Calculated properties

Nb3GeN in No. 63 by r2SCAN -> shortest Nb–N bond length 2.13 Å, shortest Nb–Ge bond length 2.64 Å